Relaxed structures from a DFT study of interstitial O near the interface of HfSiO4 on Si(001)

They can include metastable forms and reference structures, such as a clean host or a free molecule. Learned potentials proposed many of the starting structures, and made any amorphous part.

A periodic cell (H4Hf19O88Si123), relaxed in r2SCAN:
234
Lattice="10.8885 0 0 0 10.8885 0 -1.2979 0.0441 32.6726" pbc="T T T"
O 9.427 1.393 0.07
O 1.347 4.075 0.057
O 3.901 7.002 0.177
Si 4.985 5.803 0.433
Si 3.216 8.446 0.398
Si 0.295 5.263 0.53
Si 8.323 2.511 0.599
Si 10.496 0.278 0.679
Si 2.419 2.978 0.685
Si 7.635 8.742 0.743
O 1.689 8.092 0.841
Si 6.031 10.518 0.812
Si 9.482 4.165 1.772
Si 6.654 6.883 1.785
Si 1.216 1.432 1.949
Si 3.984 4.214 1.894
Si 1.172 6.92 1.927
Si 6.821 1.436 2.014
Si 9.354 9.642 2.031
Si 4.21 9.693 2.031
Si 8.058 5.512 3.111
Si 2.633 0.077 3.239
Si 5.336 2.807 3.222
Si -0.115 2.841 3.276
Si 2.649 5.613 3.266
Si 5.379 8.169 3.339
Si 10.705 8.217 3.309
Si 8.085 0.101 3.456
Si 3.95 1.458 4.604
Si 1.245 4.218 4.601
Si 6.713 4.174 4.557
Si 9.332 6.846 4.61
Si 1.254 9.591 4.593
Si 9.456 1.498 4.703
Si 3.983 6.887 4.695
Si 6.683 9.576 4.702
Si -0.083 0.076 5.982
Si 5.276 0.07 5.983
Si 2.581 2.817 5.96
Si 8.031 2.827 5.988
Si -0.165 5.514 5.964
Si 5.351 5.497 5.978
Si 2.582 8.247 5.997
Si 8.026 8.203 6.027
Si 6.657 1.435 7.311
Si 3.957 4.15 7.317
Si 1.194 6.876 7.316
Si 9.412 9.594 7.317
Si 1.238 1.441 7.354
Si 9.38 4.167 7.363
Si 6.658 6.855 7.386
Si 3.922 9.608 7.369
Si 8.006 0.046 8.65
Si 2.562 0.069 8.731
Si -0.164 2.776 8.705
Si 5.295 2.781 8.672
Si 2.561 5.504 8.65
Si 8.012 5.496 8.741
Si -0.156 8.226 8.684
Si 5.27 8.221 8.719
Si 3.95 1.437 10.044
Si 9.323 1.402 10.034
Si 1.218 4.15 10.032
Si 6.657 9.586 10.048
Si 6.62 4.125 10.074
Si 3.876 6.852 10.055
Si 9.369 6.887 10.059
Si 1.18 9.566 10.061
Si -0.227 0.019 11.377
Si 5.285 0.059 11.394
Si 7.941 2.72 11.422
Si 2.594 2.8 11.385
Si -0.155 5.511 11.377
Si 5.23 5.49 11.411
Si 2.515 8.192 11.437
Si 7.984 8.211 11.428
Si 1.194 1.391 12.616
Si 9.335 4.135 12.656
Si 3.916 9.581 12.721
Si 3.913 4.138 12.83
Si 1.154 6.827 12.828
Si 6.575 6.853 12.762
Si 9.318 9.574 12.805
Si 6.572 1.377 12.851
Si -0.147 2.76 13.906
Si 2.503 0.045 14.003
Si 7.92 5.405 14.026
Si 5.231 8.255 14.139
Si 5.21 2.745 14.244
Si 2.533 5.477 14.202
Si -0.25 8.18 14.169
Si 7.919 10.873 14.202
Si 9.394 1.457 15.261
Si 1.112 4.034 15.41
Si 9.143 6.825 15.416
Si 1.215 9.568 15.41
Si 3.703 1.386 15.509
Si 3.907 6.874 15.541
Si 6.661 4.078 15.555
Si 6.572 9.52 15.671
Si -0.086 0.194 16.597
Si -0.46 5.287 16.561
Si 5.673 5.872 16.691
Si 8.406 2.955 16.753
Si 7.351 7.556 16.826
Si 2.777 8.505 16.837
Si 4.917 10.779 16.814
Si 2.04 2.447 16.907
O 9.408 4.182 17.235
O 0.92 1.273 17.399
O 3.896 9.608 17.512
O 0.376 6.173 17.629
H 9.999 10.32 17.583
O 8.208 1.977 18.012
O 5.312 0.839 18.094
H 5.318 5.537 18.095
O 2.112 8.175 18.302
O 2.367 2.983 18.395
O 7.603 7.552 18.439
Hf 0.539 7.157 19.282
O 3.053 0.605 19.58
Si 4.682 0.975 19.571
O 9.861 8.525 19.721
O -0.403 0.403 19.815
Hf 8.743 1.662 19.899
Hf 1.421 2.031 19.945
O 9.744 5.837 19.89
Hf 3.139 9.384 19.937
O -0.222 3.186 20.048
O 7.391 0.341 20.215
O 4.976 2.412 20.216
O 8.217 3.587 20.308
O 4.18 5.016 20.252
Hf 8.189 7.245 20.294
O 4.032 7.691 20.292
O 1.193 9.19 20.322
O 1.804 6.216 20.371
O 5.089 10.485 20.403
Si -0.313 9.8 20.494
Si 9.609 4.334 20.584
Si 3.359 6.296 20.844
Si 4.109 3.575 20.983
O 2.577 3.1 21.091
O 7.583 8.959 21.183
Si 6.531 10.287 21.353
O 6.987 6.153 21.551
O 1.227 0.909 21.903
O 9.17 1.599 22.071
O 3.043 9.745 22.069
O -0.738 9.853 22.051
O 9.814 4.635 22.163
O 9.231 7.297 22.248
O 3.426 6.416 22.43
O 5.681 9.136 22.421
O 4.785 3.833 22.462
O 6.755 0.512 22.567
Si 2.479 0.242 22.763
O 3.643 1.3 22.976
Si 7.834 1.619 23.069
Si 9.595 5.948 23.089
Hf 7.283 7.947 23.099
Hf 6.463 5.01 23.232
Hf 4.073 8.163 23.243
Hf -0.392 0.37 23.304
O 7.181 3.069 23.291
O 5.697 6.879 23.768
O 0.089 6.061 23.887
O 8.204 5.829 23.959
O 2.066 8.001 24.146
O 1.627 10.808 24.129
Hf 4.44 2.665 24.156
O 8.675 0.98 24.336
O 7.688 9.077 24.591
Si 1.227 6.745 24.79
O 4.444 9.183 24.881
O 5.586 1.329 24.982
O -0.552 10.052 24.968
O 5.462 4.379 25.116
O 2.316 5.633 25.235
O 2.87 3.068 25.296
Hf 1.289 9.313 25.724
Hf 8.53 10.313 25.801
O 0.506 7.523 26.012
Si 2.339 4.321 26.166
Si 4.341 9.267 26.47
Si 5.62 1.087 26.561
O 0.849 4.159 26.81
O 2.857 8.903 26.902
O 7.134 0.643 26.973
O 9.596 1.015 27.003
O 4.636 10.787 26.975
Hf 5.435 4.406 27.117
O 5.409 8.282 27.2
O 5.303 2.498 27.26
O 8.541 9.172 27.443
O 3.341 4.548 27.454
O 0.761 10.193 27.489
O 7.347 4.618 27.615
Si -0.058 0.569 27.904
O 1.001 1.823 28.192
Hf 0.363 3.963 28.641
Hf 8.157 1.019 28.71
O 4.778 6.235 28.708
Si 5.387 7.747 28.731
O 9.335 3.103 28.796
Si 8.393 4.487 28.823
O 9.681 5.512 28.761
Si 8.087 8.868 28.961
O 3.617 0.978 29.218
O 6.961 7.705 29.165
O -0.841 0.307 29.329
Si 2.175 1.632 29.384
O 5.029 3.817 29.612
O 1.303 5.584 29.592
O 7.527 10.257 29.574
O 6.932 2.072 29.747
Hf 3.426 5.01 29.691
O 4.48 8.7 29.689
O 2.113 3.223 29.762
O 9.448 8.423 29.79
O 7.549 4.541 30.213
Hf -0.279 6.764 30.218
O 1.546 0.427 30.308
Si 6.369 3.407 30.424
Hf 3.459 10.226 30.406
Hf 0.058 9.805 30.643
O 3.868 5.329 31.568
O 1.96 9.349 31.666
O -1.176 6.152 31.813
O 4.381 10.92 31.915
O 6.172 3.181 32.015
H 6.728 8.539 31.999
O -0.986 10.392 32.138
H 1.791 2.346 32.218

A periodic cell (H8Hf38O177Si246), relaxed in HSE06:
469
Lattice="10.8885 10.8885 0 -10.8885 10.8885 0 -1.2979 0.0441 32.6726" pbc="T T T"
O 1.233 4.032 0.026
O 3.832 7.124 0.147
O -1.573 12.287 0.143
O 1.252 14.825 0.117
O 3.617 17.733 0.113
O 9.3 12.371 0.198
Si 0.324 5.351 0.391
Si 4.891 5.895 0.428
Si -5.28 10.25 0.438
Si 4.827 16.664 0.443
Si 0.271 16.091 0.491
Si 3.133 8.524 0.603
Si -3.464 8.682 0.649
Si -2.723 13.361 0.628
Si 2.319 2.991 0.715
Si -0.535 11.149 0.73
Si 8.215 13.498 0.676
Si 2.54 18.817 0.727
Si 7.568 8.739 0.765
Si 5.934 10.47 0.772
Si 10.407 11.305 0.762
Si 2.33 13.757 0.757
O 1.624 8.142 1.041
Si -1.473 4.301 1.722
Si -4.393 12.147 1.746
Si -4.434 6.89 1.795
Si 6.569 6.9 1.82
Si -1.509 15.033 1.756
Si 3.873 4.272 1.873
Si -7.052 9.544 1.854
Si 3.877 15.04 1.925
Si 1.114 1.515 2.049
Si 1.054 6.899 1.981
Si -1.748 9.588 1.969
Si 9.307 9.647 2.007
Si 1.098 12.251 2.018
Si 6.694 12.313 1.979
Si 1.128 17.611 2.082
Si 4.205 9.714 2.18
Si -2.972 5.536 3.1
Si -5.667 13.649 3.112
Si -2.913 16.386 3.111
Si -8.378 10.944 3.232
Si 5.229 13.646 3.248
Si -0.242 2.945 3.292
Si 2.542 5.607 3.304
Si -5.76 8.172 3.282
Si -0.373 8.2 3.297
Si 2.534 10.93 3.311
Si -3.064 10.959 3.317
Si -0.244 13.697 3.288
Si -0.244 19.087 3.285
Si 5.338 8.148 3.425
Si 7.997 10.983 3.422
Si 2.537 16.319 3.403
Si -4.276 4.151 4.546
Si -4.283 15.006 4.492
Si 1.142 4.238 4.644
Si -1.71 6.842 4.624
Si 1.113 9.542 4.589
Si -9.738 9.577 4.599
Si -4.4 9.559 4.638
Si -7.036 12.341 4.559
Si -1.639 12.328 4.61
Si -1.632 17.729 4.596
Si -1.545 1.521 4.675
Si 3.886 6.877 4.722
Si 6.643 9.573 4.737
Si 3.847 12.323 4.652
Si 1.119 14.983 4.693
Si 3.848 17.734 4.709
Si 2.486 2.796 5.947
Si -0.247 10.94 5.929
Si -0.192 0.081 5.96
Si -2.961 2.822 5.992
Si -5.636 5.476 5.976
Si -0.283 5.533 5.98
Si -8.418 8.23 6.006
Si -3.028 8.211 5.996
Si 2.464 8.231 6.007
Si 5.2 10.939 6
Si -5.731 10.961 5.966
Si 2.481 13.638 6.035
Si -2.977 13.686 5.957
Si -5.627 16.337 5.952
Si -0.263 16.384 5.973
Si -2.916 19.074 6.044
Si 1.088 6.871 7.332
Si -1.612 9.579 7.29
Si -9.744 12.314 7.338
Si -4.339 12.308 7.299
Si 6.567 12.317 7.323
Si -7.022 15.013 7.306
Si -1.619 15.026 7.34
Si 3.862 15.023 7.329
Si 1.095 17.748 7.326
Si -1.551 20.481 7.325
Si -1.605 4.159 7.363
Si -4.339 6.842 7.381
Si -7.068 9.601 7.357
Si 3.825 9.59 7.362
Si 1.099 12.265 7.35
Si -4.315 17.711 7.359
Si 2.474 5.489 8.641
Si -2.982 10.929 8.644
Si -0.247 2.768 8.695
Si -2.968 5.494 8.737
Si -5.714 8.217 8.712
Si -0.267 8.229 8.675
Si 5.185 8.196 8.696
Si -8.418 10.95 8.726
Si 2.457 10.928 8.728
Si 7.926 10.928 8.654
Si -0.264 13.647 8.692
Si -5.684 13.657 8.672
Si 5.208 13.663 8.685
Si -2.966 16.363 8.73
Si 2.475 16.387 8.657
Si -0.234 19.111 8.694
Si -1.637 1.396 10.03
Si 1.139 4.137 10.023
Si 3.798 6.836 10.04
Si -4.318 9.576 10.04
Si 6.572 9.568 10.029
Si -7.025 12.313 10.04
Si -1.653 12.279 10.027
Si 3.849 12.31 10.032
Si 1.13 15.02 10.017
Si -1.605 17.76 10.045
Si -4.347 4.119 10.073
Si -7.093 6.848 10.053
Si -1.607 6.879 10.054
Si 1.087 9.547 10.061
Si -9.78 9.559 10.067
Si -4.351 14.999 10.068
Si -3.013 2.718 11.417
Si -5.729 5.49 11.406
Si -0.229 5.505 11.365
Si -8.439 8.192 11.441
Si -2.981 8.209 11.425
Si 2.441 8.18 11.427
Si -11.182 10.91 11.376
Si -5.678 10.942 11.389
Si -0.303 10.908 11.373
Si 5.204 10.937 11.374
Si -3.021 13.601 11.42
Si -8.369 13.686 11.383
Si 2.511 13.683 11.381
Si -5.729 16.373 11.402
Si -0.231 16.389 11.364
Si -2.98 19.092 11.416
Si -9.761 12.281 12.619
Si 1.118 12.278 12.617
Si -1.622 15.017 12.648
Si -1.618 4.133 12.651
Si -7.032 9.576 12.72
Si 3.848 9.571 12.704
Si -4.377 6.847 12.757
Si 1.089 6.815 12.816
Si -1.64 9.573 12.797
Si -4.383 12.258 12.845
Si 6.503 12.256 12.829
Si -7.039 15.023 12.821
Si 3.846 15.022 12.816
Si -4.379 17.734 12.75
Si 1.089 17.705 12.81
Si -1.64 20.459 12.788
Si -0.212 2.766 13.908
Si -0.22 13.65 13.911
Si -3.023 5.408 14.024
Si -8.431 10.942 13.997
Si 2.45 10.935 13.989
Si -3.024 16.297 14.019
Si -5.706 8.252 14.134
Si 5.176 8.253 14.125
Si -0.306 19.069 14.144
Si 2.48 5.479 14.194
Si -0.309 8.179 14.151
Si -3.03 10.869 14.203
Si 7.854 10.87 14.189
Si -5.728 13.641 14.235
Si 5.16 13.636 14.227
Si 2.479 16.368 14.19
Si -1.564 1.452 15.252
Si -1.567 12.344 15.271
Si 1.067 4.039 15.402
Si -1.795 6.83 15.41
Si -9.726 9.564 15.376
Si 1.162 9.562 15.38
Si 1.065 14.926 15.395
Si -1.789 17.718 15.398
Si -4.27 4.072 15.547
Si -7.024 6.875 15.527
Si 3.864 6.878 15.527
Si -7.216 12.282 15.499
Si 3.666 12.277 15.487
Si -4.271 14.97 15.549
Si -4.357 9.498 15.671
Si 6.525 9.502 15.66
Si -0.497 16.187 16.549
Si -0.5 5.298 16.552
Si -11.021 11.08 16.561
Si -0.126 11.081 16.569
Si -5.257 5.872 16.678
Si -5.254 16.77 16.679
Si -2.519 2.957 16.765
Si -8.147 8.525 16.806
Si 2.738 8.519 16.814
Si -5.996 10.784 16.807
Si 4.882 10.784 16.802
Si -2.527 13.858 16.774
Si -3.557 18.439 16.836
Si -3.565 7.544 16.857
Si -8.887 13.328 16.88
Si 2.004 13.33 16.875
O -1.52 4.192 17.212
O -1.519 15.087 17.216
O -9.997 12.151 17.329
O 0.899 12.151 17.335
O -7.039 9.633 17.492
O 3.844 9.632 17.504
O 0.308 6.184 17.64
H -0.902 10.327 17.583
O 0.325 17.068 17.63
H -0.915 21.223 17.576
O -2.676 2.02 18.056
H -5.632 5.512 18.067
O -5.558 11.691 18.103
O 5.313 11.716 18.083
O -2.708 12.939 18.076
H -5.626 16.423 18.073
O -8.809 8.201 18.265
O 2.083 8.185 18.277
O -8.555 13.846 18.371
O 2.34 13.857 18.363
O -3.256 18.427 18.443
O -3.284 7.533 18.469
Hf 0.539 7.167 19.28
Hf 0.584 18.036 19.275
O -7.786 11.506 19.596
O 3.102 11.521 19.605
Si -6.159 11.872 19.586
Si 4.735 11.87 19.578
O -0.971 19.421 19.725
O -1.026 8.542 19.756
O -11.239 11.303 19.819
O -0.39 11.32 19.82
Hf -2.098 1.685 19.927
O -1.134 5.859 19.95
Hf -7.712 9.397 19.91
Hf 3.155 9.402 19.898
Hf -2.115 12.593 19.939
Hf -9.426 12.947 19.972
Hf 1.488 12.968 19.976
O -1.08 16.742 19.957
O -0.181 3.215 20.104
O -6.758 7.711 20.085
O -0.164 14.104 20.116
O 4.057 7.712 20.206
O 7.442 11.252 20.237
O -5.869 13.324 20.199
O 5.042 13.308 20.217
O -6.663 15.925 20.232
O 4.31 15.915 20.244
O 1.844 6.237 20.334
Hf -2.695 7.264 20.338
O -9.638 9.189 20.326
O 1.211 9.217 20.3
O -3.454 11.263 20.287
O 1.931 17.114 20.295
Hf -2.644 18.155 20.299
O -2.625 3.599 20.376
O 5.145 10.502 20.412
O -2.599 14.517 20.419
Si -0.29 9.828 20.489
O -5.753 10.515 20.455
Si -0.251 20.697 20.489
Si -1.242 4.356 20.647
Si -1.2 15.253 20.675
Si 3.49 17.238 20.725
Si 3.4 6.328 20.793
Si -6.724 14.492 20.975
Si 4.207 14.487 20.991
O -8.252 14.02 21.085
O 2.668 14.04 21.085
O -3.352 8.959 21.242
O 7.633 8.974 21.196
Si -4.33 10.325 21.413
Si 6.587 10.309 21.368
O -3.878 6.191 21.644
O -3.836 17.081 21.569
O -9.568 11.804 21.89
O 1.299 11.825 21.901
O 3.092 9.752 22.047
O -0.692 9.891 22.047
O -0.655 20.742 22.045
O -1.625 1.595 22.097
O -7.774 9.74 22.069
O -1.665 12.525 22.1
O -1.038 4.681 22.221
O -0.938 15.581 22.246
O -7.319 6.559 22.304
O -1.648 7.337 22.299
O -1.608 18.204 22.297
O 3.485 6.471 22.373
O 5.736 9.167 22.44
O -6.041 14.753 22.449
O 4.867 14.733 22.482
O -5.212 9.191 22.574
O -4.06 11.401 22.638
O 6.846 11.407 22.592
Si 2.552 11.141 22.743
Si -8.299 11.158 22.731
O -7.129 12.208 22.942
O 3.713 12.197 22.967
Si -1.258 5.998 23.14
Si -2.985 12.523 23.108
Si 7.943 12.493 23.104
Hf -3.557 18.856 23.107
Hf -3.594 7.97 23.172
Hf 4.123 8.181 23.248
Hf -4.385 15.926 23.238
Si -1.257 16.877 23.17
O -3.583 3.07 23.333
Hf -4.345 4.993 23.308
Hf -6.804 8.161 23.334
Hf -11.161 11.225 23.316
Hf -0.309 11.282 23.299
O -3.706 13.937 23.342
O 5.736 6.891 23.758
O 0.121 6.116 23.939
O -5.185 6.923 23.878
O -2.64 5.87 24.025
O -8.862 7.956 24.03
O -2.67 16.724 23.981
O 1.712 10.822 24.109
O -9.135 10.863 24.106
Hf -6.313 13.556 24.148
O 0.001 17.021 24.147
O 2.134 7.994 24.158
Hf 4.489 13.55 24.171
O 8.799 11.797 24.342
O -2.106 11.892 24.351
O 7.823 9.033 24.623
O -3.164 9.109 24.661
Si 1.289 6.759 24.833
O 4.513 9.15 24.909
O -0.446 10.05 24.934
Si 1.282 17.662 24.866
O -5.259 12.174 25.018
O 5.667 12.248 24.985
O -0.338 20.867 24.969
O 5.558 15.246 25.134
O -5.305 15.279 25.146
O -6.998 9.195 25.165
O 2.38 16.515 25.209
O 2.369 5.633 25.251
O -7.878 13.977 25.273
O 2.937 13.97 25.321
Hf 1.416 9.341 25.722
Hf -9.254 9.388 25.723
Hf 8.734 10.228 25.815
Hf -2.213 10.333 25.805
O 0.606 7.561 26.058
Si 2.484 4.319 26.172
Si 2.441 15.236 26.194
O 0.879 18.509 26.182
Si 4.431 9.266 26.5
Si 5.744 11.94 26.549
Si -5.081 12.006 26.587
Si -6.462 9.278 26.691
O 1.016 4.103 26.846
O 2.952 8.879 26.925
O 4.697 10.805 26.939
O 7.237 11.414 26.948
O -3.547 11.608 26.939
O 0.979 15.124 26.904
O -1.222 1.066 26.972
O -1.149 12.011 26.986
O -5.369 8.153 27.082
O -5.907 10.731 27.072
Hf -5.288 4.369 27.156
Hf -5.259 15.336 27.166
O 5.528 8.336 27.253
O -9.902 10.459 27.272
O 5.515 13.339 27.305
O -5.367 13.411 27.291
O -2.087 9.204 27.44
O 0.952 10.379 27.383
O -7.368 15.441 27.429
O 3.491 15.445 27.443
O -7.832 9.126 27.517
O -2.133 20.007 27.482
O -3.366 4.616 27.643
O -3.349 15.621 27.735
Si -10.85 11.545 27.845
Si 0.093 11.578 27.869
O 1.125 12.806 28.279
O -9.868 12.766 28.361
O -5.788 6.073 28.608
Si -5.239 7.601 28.62
Hf 0.516 3.935 28.674
O 4.963 6.218 28.677
Hf 8.235 11.901 28.679
Hf -2.583 12.001 28.695
Hf 0.529 14.929 28.747
O -1.425 3.106 28.822
Si 5.516 7.755 28.767
Si -2.35 4.482 28.874
O -1.041 5.501 28.855
Si -2.607 8.922 28.935
O -1.396 14.089 28.857
O -3.67 7.691 29.02
O -7.437 11.653 29.046
Si -2.312 15.486 28.964
O -0.983 16.477 29.035
Si -2.616 19.739 28.997
O -11.641 11.151 29.23
O 3.552 11.602 29.247
O -3.788 18.624 29.201
O -0.709 11.272 29.285
O 1.501 5.572 29.477
O -3.21 10.305 29.492
Si -8.677 12.488 29.543
Si 2.274 12.512 29.483
O -6.174 8.447 29.605
O 7.707 10.246 29.579
O -5.699 14.735 29.59
O 5.169 14.653 29.611
O 1.534 16.53 29.643
Hf 3.575 5.014 29.679
O 4.52 8.595 29.731
Hf -7.675 9.721 29.693
Hf 3.607 15.878 29.704
O 7.093 12.941 29.818
O -3.793 13.003 29.788
O -8.593 14.098 29.829
O 2.334 14.12 29.816
O -1.303 8.503 29.86
O 1.255 8.474 29.945
O -9.412 8.698 29.911
O -1.249 19.335 29.87
Hf 0.012 6.893 30.005
O -3.216 4.529 30.25
O -3.207 15.464 30.321
Hf 3.207 9.935 30.394
Si -4.389 14.329 30.447
Hf 0.09 17.858 30.376
Si -4.392 3.388 30.454
O 1.506 11.472 30.479
O -9.392 11.44 30.565
Hf -10.829 10.029 30.749
Hf 0.068 10.007 30.715
O 3.857 5.427 31.568
O -7.094 10.231 31.571
O 3.91 16.248 31.591
O -0.801 6.26 31.668
O -0.968 16.934 31.744
O 4.209 10.645 31.873
H -4.289 8.335 31.966
H 6.638 8.489 32.027
O 1.726 9.582 32.016
O -4.74 14.095 31.998
O 6.16 14.125 32.019
O -1.128 10.481 32.136
O -11.921 10.781 32.131
O 0.36 19.268 32.07
H 1.725 13.131 32.306
H -9.184 13.201 32.294
